First-principles data

Ni in place of one Ta atom 0.8 Å below the Si-terminated TaSi2(10-12) surface by BEEF-vdW on rescaled rev-vdW-DF2 geometries (remark: the same calculation in rev-vdW-DF2 missed its lab check on pure metals) -> ΔE<sub>subst</sub> with ferromagnetic Ni(s) as source and Ta(s) as sink 0.71 eV, segregation energy E<sub>seg</sub> with respect to the same type of site at a depth of 4.2 Å (negative if this site is favoured) -1.65 eV
substrate-free film comprising 5 (111) cation planes of the cubic ZrO<sub>2</sub> crystal (P-43m), with 1 HF taken up on each face per 45 Å² cell by PBEsol on r2SCAN+rVV10 geometries (remark: not checked against measurements) -> energy of the parent bulk crystal relative to the bulk monoclinic (P21/c) phase 100.1 meV per cation
Fe_5 cluster on monolayer MoS<sub>2</sub>, unreacted with the surface by rev-vdW-DF2 (remark: the same calculation in r2SCAN+rVV10 missed its lab check; rests on an intact structure that is metastable against reacting with the surface; the flat form isn't level) -> energy of the heaped or upright form less the flat-lying form -1.03 eV
amorphous oxide of In and Ga in the atomic ratio 1:5, Ga atom (neighbours O at 1.84, 1.89, 1.96, 2.00 and 2.03 Å; nearest metal Ga at 3.07 Å; 2.43 Å from the defect) at interstitial H (charge +1; as a hydroxyl; nearest metals Ga at 2.3 Å, Ga at 2.4 Å, Ga at 2.5 Å, Ga at 2.8 Å and Ga at 3.4 Å) by LAK on r2SCAN geometries (remark: such values missed their lab check; a learned potential made the glass; includes a lasting rearrangement of the glass) -> ⁷¹Ga QCC (C_Q) -18.2 MHz, quadrupolar asymmetry 0.62
Cl interstitial defect in amorphous Ga<sub>2</sub>O<sub>3</sub>, Fermi level at the conduction band minimum, against ½Cl2 by HISS (remark: a learned potential made the glass; not checked against measurements) -> σ(E<sub>f</sub>) over sites, q = -1 0.29 eV
zinc-blende indium monoarsenide [F-43m], Au<sub>In</sub> center by r2SCAN+rVV10 (remark: the spin is unsure) -> N<sub>unpaired</sub> (q = -1) 1, on-site magnetic moment of Au in the -1 charge state, integrated over the PAW sphere 0.14 μB
CoSi<sub>2</sub>(111) (bare, Si-Co-Si termination), C atom (bonded to 2 H, N and C; one of 2 alike) of intact adsorbed SiH3(NEt2), coverage 0.91 per nm² by r2SCAN on r2SCAN+rVV10 geometries (remark: at best metastable, as a reacted form is lower) -> ground-state q<sub>Bader</sub>(C) 0.25 e, C Bader charge (core-hole state, incl. hole charge) -0.79 e, adsorbate Bader electron gain in the core-hole state (overstates charge transfer) 0.35, CLS_max − CLS_min for C 1s over like atoms (initial state) 0.06 eV
amorphous HfO2 with 6.7 OH per nm², reaction [C6H5N]H* + Hf(OtBu)4 → [C6H5N]Hf(OtBu)3* + tBuOH (Hf(OtBu)4 = tetrakis(tert-butoxo)hafnium) at a full inhibitor layer of aniline (bound by aniline + OH* → C6H6N* + H2O; 4.2 per nm²), 1.19 nm² cell by HSE06-D3(BJ)//r2SCAN+rVV10 (remark: not checked against measurements; one patch of a glass that a learned potential made) -> reaction energy from the separated reactants to the separated products 2.30 eV
amorphous In-Zn oxide (In:Zn = 2:1), Zn atom (bonded to 3 O; to 4 O without the defect; 2.39 Å from the defect) at an O vacancy holding one H (charge -1; as H on metal; the missing O was bonded to 3 In; nearest metals In at 1.5 Å, In at 2.1 Å, In at 2.4 Å, Zn at 2.4 Å and In at 3.6 Å) by LAK on r2SCAN geometries (remark: such values missed their lab check; a learned potential made the glass; it may ionize in a larger cell; metals trap two of the electrons, and in HSE06 such forms are almost never as stable as charge +1; includes a lasting rearrangement of the glass) -> ⁶⁷Zn quadrupole coupling constant (C_Q) 46.5 MHz
gaseous ZrCl3(NSi2H6)⁺, doublet, cation of: trichloro(disilylamido)zirconium by ωB97X-D3(BJ) -> zero-point energy correction 1.620 eV
a-InGaZnO (In:Ga:Zn = 2:1:3), H atom (of a hydroxyl; nearest O at 1.009 and 1.60 Å; its O has Zn at 1.97 Å (which has 4 O), Ga at 2.18 Å (5 O), In at 2.26 Å (6 O)) at interstitial H (charge -1; as a hydroxyl; nearest metals Ga at 2.4 Å, Zn at 2.5 Å, Zn at 2.5 Å, In at 2.5 Å and Zn at 2.6 Å) by r2SCAN meta-GGA (remark: such values missed their lab check, which had only other elements; a learned potential made the glass; it may ionize in a larger cell; metals trap two of the electrons, and in HSE06 such forms are almost never as stable as charge +1; includes a lasting rearrangement of the glass) -> ²H quadrupole coupling C_Q (eQV_zz/h) 0.167 MHz, quadrupolar asymmetry 0.06
the reaction C2H6* → 2 CH3* on Si-terminated ZrSi2(021) (axes c < a < b) by rev-vdW-DF2 (remark: this method missed its lab check) -> intrinsic activation energy of the surface step, from the adsorbed reactant 2.15 eV, energy of the activated complex relative to the reactant in the gas phase 1.94 eV
GeH + SiH<sub>3</sub> dissociation channel of the isolated GeH(SiH<sub>3</sub>) molecule by r2SCAN-D4//ωB97X-D3(BJ) (remark: not checked against measurements) -> D_0 2.31 eV
Mo(110) with a terrace F coverage of 3.6 nm⁻², etch step *MoO2F + *F → MoO2F2(g) (the Mo is an adatom, and takes F from the terrace), 1.12 nm² cell by rev-vdW-DF2//r2SCAN+rVV10 (remark: not checked against measurements) -> activation energy referenced to the starting configuration of the path 0.64 eV, reverse reaction barrier with the products still adsorbed 0.40 eV, overall barrier including desorption (largest rise from any state to a later one) 4.06 eV
dissociation of star-shaped C4* into CCC* and C* on Ir(111), star-C4: three bare carbon atoms around a fourth by harmonic transition-state theory on RPBE//rev-vdW-DF2 -> log10(k<sub>1</sub>/s⁻¹), forward step, T = 200 °C 5.4, log10(k<sub>1</sub>/s⁻¹), forward step, T = 300 °C 6.8, log10(k<sub>1</sub>/s⁻¹), forward step, T = 400 °C 7.8, lg(k<sub>rev</sub>/s⁻¹) at 300 °C, site-normalised, unit coverages 3.9
amorphous AlOF, reaction Al* + 3 F* + 3 Hhfac(g) → Al vacancy + Al(hfac)3(g) + 3 HF(g) at a top Al atom (originally bonded to 4 F and 2 O), in a rebuilt form of the surface, 1.39 nm² cell by RPBE//r2SCAN+rVV10 (remark: r2SCAN+rVV10 missed its lab check on which materials etch; one site of one small amorphous model) -> total reaction energy per atom removed 2.58 eV